Computed values

## reaction AsHF2(g) + e⁻ → AsHF⁺(g) + F(g) + 2e⁻
CCSD(T)//ωB97X-D3(BJ) results
remark: not checked against measurements
0 K thermochemical threshold energy: 13.86 eV

## bixbyite In2O3 (Ia-3, cubic), indium-site vanadium, C2-symmetric In site, charge +2, no free-carrier scattering, 1e20 defects/cm³
PBEsol (partly with r²SCAN force constants) + T-matrix and Boltzmann transport results
remark: the same calculation in r2SCAN missed its lab check on dopants that give free carriers
mean phonon-defect scattering rate τ⁻¹ at 0.5 THz from the mass perturbation VM alone: 0.0052 ns⁻¹
mean phonon-defect scattering rate τ⁻¹ at 1 THz from the mass perturbation VM alone: 0.079 ns⁻¹
mean phonon-defect scattering rate τ⁻¹ at 1.5 THz from the mass perturbation VM alone: 0.39 ns⁻¹
mean phonon-defect scattering rate τ⁻¹ at 2 THz from the mass perturbation VM alone: 1.2 ns⁻¹
mean phonon-defect scattering rate τ⁻¹ at 3 THz from the mass perturbation VM alone: 6.4 ns⁻¹
mean phonon-defect scattering rate τ⁻¹ at 4 THz from the mass perturbation VM alone: 24 ns⁻¹

## amorphous InGaZnO4, O atom (bonded to 1 In and 2 Ga; 2.13 Å from the defect) at an O vacancy (charge +2; the missing O was bonded to 3 In and 1 Ga; nearest metals In at 2.2 Å, Ga at 2.2 Å, In at 2.4 Å, In at 2.9 Å and Zn at 3.5 Å)
LAK on r²SCAN geometries results
remark: such values missed their lab check; a learned potential made the glass
electric quadrupole coupling constant C_Q of the O-17 nucleus: 5.00 MHz

## gas-phase reaction WCl4(OH)2 → WCl3(OH)2 + Cl
a collision-limit estimate on r²SCAN-D4//PBE0-D3(BJ) results
remark: not checked against measurements
maximum possible log10 k∞ at 200 °C, k∞ in s⁻¹: -10.7
maximum possible log10 k∞ at 300 °C, k∞ in s⁻¹: -5.8
maximum possible log10 k∞ at 400 °C, k∞ in s⁻¹: -2.3

## α-Al2O3 (R-3c, rhombohedral), aluminum-site beryllium (BeAl), charge -1, atom: O with 1 Be at 1.63 Å and 3 Al at 1.85 to 1.97 Å, 1.6 Å from the defect
PBEsol ΔSCF on r²SCAN geometries results
remark: such values missed their lab check
O 1s core-level shift (CLS) referenced to the ideal bulk crystal: -0.33 eV

## Mo3Al (Pm-3n, cubic), H_i migration, no tunneling, under 1 bar of H2, as if the solution stayed dilute and no compound formed
PBEsol + harmonic transition-state theory on rescaled r²SCAN geometries and vibrations results
remark: not checked against measurements
common logarithm of the permeability coefficient in atoms per metre per second at 100 °C: 9.6
common logarithm of the permeability coefficient in atoms per metre per second at 400 °C: 13.8
common logarithm of the permeability coefficient in atoms per metre per second at 800 °C: 15.7

## Cl-terminated Si0.5Ge0.5(001)-(2×1) at the in-plane lattice parameter of Si (−2.0% strain), reaction H2(g) + Cl* → H* + HCl(g) (exchange with a surface group; the two bonds swap partners) at a surface Si atom, 2.36 nm² cell
r²SCAN+rVV10 results
remark: not checked against measurements; one random arrangement of the alloy
activation barrier relative to the adsorbed state: 1.95 eV
TS energy vs. separated reactants: 1.92 eV
reverse barrier from the adsorbed products: 1.33 eV

## pristine Mo(110), MoOCl4 adsorbed on a full inhibitor layer of ethanol (bound by EtOH → C2H5O* + ½ H2; 5.9 per nm²), less one molecule per cell,, 1.54 nm² cell
transition-state theory on optB88-vdW//r²SCAN+rVV10 results
remark: not checked against measurements; the adsorbed precursor is ionized, so this holds only at about one per cell; the reference layer relaxed to a lower form; with estimated vibrations
Arrhenius parameter Ea of molecular desorption at 400 °C: 2.58 eV
250 °C rate constant for desorption as the intact molecule, as log10(k/s⁻¹): -8.3
400 °C rate constant for desorption as the intact molecule, as log10(k/s⁻¹): -2.7
550 °C rate constant for desorption as the intact molecule, as log10(k/s⁻¹): 0.8

## the gas-phase reaction BiMe2Et → BiMe2 + Et
ωB97M(2)//PBE0-D3(BJ) results
remark: not checked against measurements
DH_298 (bond dissociation enthalpy): 205.7 kJ mol⁻¹

## the gas-phase oxidative addition RhCl(CO)2 + SiH4 → RhH(SiH3)Cl(CO)2
CCSD(T)//ωB97X-D3(BJ) results
remark: the same calculation in ωB97M-V missed its lab check on activation energies; a lower saddle may exist; its basis overbinds saddles with such heavy atoms, so the barrier is probably too low
TS enthalpy at 298 K relative to separated reactants (singlet pathway, step 2 of 2): -69.8 kJ mol⁻¹

## 2H-MoS2 (P63/mmc, hexagonal), fluorine–hydrogen complex (F_S–H_i), 2H polytype, at the measured lattice, charge 0
DFT (r2SCAN) results
remark: such values missed their lab check, which had only other elements
initial-state Mo 3d BE shift vs. pristine bulk (one atom at 2.3 Å from the defect center, lower-valued of 2 distinct environments there): -0.59 eV
mean Mo 3d BE shift vs. defect-free bulk in the initial-state approximation (2 atoms 2.3 Å from the defect centre, higher-valued of 2 groups at this distance): 0.31 eV
S 2p EB(defective) − EB(pristine) in the initial-state picture for an atom 2.8 Å from the defect centre: -0.05 eV
mean initial-state S 2p binding energy shift of 2 atoms at 3.0 Å from the defect centre, relative to the pristine crystal: 0.00 eV
mean initial-state S 2p binding energy shift of 2 atoms at 3.1 Å from the defect centre, relative to the pristine crystal: 0.01 eV
mean initial-state S 2p binding energy shift of 2 atoms at 3.4 Å from the defect centre, relative to the pristine crystal: 0.04 eV

## HfN (Fm-3m, cubic), Si randomly substituted for Hf, 2.9 per 100 lattice sites, or 6% of the Hf sites, atoms at rest, averaged over directions
r²SCAN + Kubo-Greenwood on PBEsol geometries results
remark: not checked against measurements
residual (zero-temperature) resistivity: 29.7 μΩ-cm
ratio of residual resistivity ρ0 to defect content: 10 μΩ cm per % of sites

## Rh at an Zr site in a-ZrB2, mean over sites
RPBE on r²SCAN geometries results
remark: not checked against measurements; a learned potential made the glass; sites were chosen for an easy hop of the host's atom
Em (hop into adjacent Zr vacancy): 1.22 eV

## single gas-phase pair of neutral Ge and Ba atoms, lowest electronic state found, relative to the separate atoms
scalar-relativistic MP2 results
remark: not checked against measurements
interaction energy ΔE_int at 1.5 Å: 29.06 eV
interaction energy ΔE_int at 1.6 Å: 19.45 eV
interaction energy ΔE_int at 1.8 Å: 8.304 eV
interaction energy ΔE_int at 2 Å: 3.075 eV
interaction energy ΔE_int at 2.2 Å: 0.718 eV
interaction energy ΔE_int at 2.4 Å: -0.196 eV

## reaction Rh(CH2CHCH2)(CO)2(g) → Rh(s) + 3/2 C2H2(g) + 2 CO(g) + H2(g)
ωB97M-V with measured sublimation enthalpies results
remark: this method missed its lab check
enthalpy change of the reaction at 298 K: 3.06 eV

## Hf0.5Zr0.5O2 in the polar orthorhombic Pca2_1 structure doped with Ge at 3.12% of cation sites and containing uncompensated O vacancies at 3.12% of O sites, stress-free, one quasi-random Zr16Hf15GeO62 cell
r²SCAN+rVV10 results
average Bader charge of Ge: 0.36 e
average Bader charge of Hf: 2.72 e
average Bader charge of Zr: 2.67 e
average Bader charge of O: -1.35 e

## the aqueous cleavage of the Ge-Si bond of Ge(OH)3-SiH3 (a cluster model of SiGe) by F⁻, 3 further explicit waters, etchant at 1 mol/L, associative path
ωB97M-V/C-PCM//B3LYP-D4 results
remark: this method missed its lab check; the change with temperature is unreliable; ωB97M-V's barriers for Ge and SiGe are far above those from measured etch rates
log10(k_Eyring/s⁻¹) per bond at 80 °C with 1 mol/L etchant: -7.4

## gas-phase electron-impact dissociative ionization ZnHF + e⁻ → F⁺ + ZnH + 2e⁻
PBE0-D3(BJ)//ωB97X-D3(BJ) results
remark: not checked against measurements
0 K thermochemical threshold energy: 22.73 eV

## zinc-blende GaP (F-43m), interstitial H, charge -1
hybrid DFT (HSE06) results
on-site spring constant k_min of hydrogen in the most compliant direction: 2.5 eV/Å²
intermediate principal value of the onsite force-constant tensor Φii of the hydrogen atom: 2.5 eV/Å²
on-site force constant of H along the stiffest direction: 6.2 eV/Å²

## amorphous Ga-Zn oxide (Ga:Zn = 1:1), O atom (neighbours Ga at 1.90 Å (which has 4 O), Ga at 1.93 Å (4 O), Zn at 1.99 Å (3 O), Zn at 2.20 Å (4 O); 2.45 Å from the defect) at an O vacancy holding two H (charge +1; as two H on metals; the missing O was bonded to 2 Ga and 1 Zn; nearest metals Ga at 2.0 Å, Zn at 2.0 Å, Ga at 2.4 Å, Zn at 3.1 Å and Ga at 3.2 Å)
LAK on r²SCAN geometries results
remark: a learned potential made the glass; the structure isn't a minimum in HSE06; this form is never the stable one in HSE06
site-projected s spin magnetisation (PAW sphere): 0.005 electrons
atomic p spin population (PAW sphere): 0.047 electrons

## CuAu-ordered Ga0.5Al0.5As, gallium-site zinc (ZnGa), an ordered alloy
DD-RSH-CAM results
remark: this method missed its lab check
q_max (stable charge states): 0.00 e
minimum stable charge state: -1 e

## ZrO2 in the tetragonal P42/nmc phase with 12.5% gadolinium and 12.5% niobium substitution on the cation sublattice, stress-free, one quasi-random Zr24Gd4Nb4O64 cell
hybrid DFT (HSE06) results
remark: not checked against measurements
tr(ε∞)/3: 4.72

## gas-phase dissociative ionization e⁻ + GeMe3(OSiH3) → GeMe3 + SiH3O⁺ (rearranged) + 2 e⁻
PBE0-D3(BJ)//ωB97X-D3(BJ) results
remark: not checked against measurements
0 K thermochemical threshold energy: 10.92 eV

## a-GaZnO (Ga:Zn = 1:2), O atom (neighbours Zn at 1.87 Å (which has 4 O), Zn at 1.88 Å (4 O), Zn at 1.93 Å (4 O); 2.84 Å from the defect) at an O vacancy holding one H (charge -1; as H on metal; the missing O was bonded to 4 Zn; nearest metals Zn at 1.6 Å, Zn at 1.8 Å, Zn at 1.9 Å, Zn at 2.1 Å and Zn at 2.9 Å)
DFT (r2SCAN) results
remark: such values missed their lab check; a learned potential made the glass; it may ionize in a larger cell; metals trap two of the electrons, and in HSE06 such forms are almost never as stable as charge +1
electric quadrupole coupling constant C_Q of the O-17 nucleus: 4.36 MHz
asymmetry ηQ of the quadrupole coupling tensor: 0.58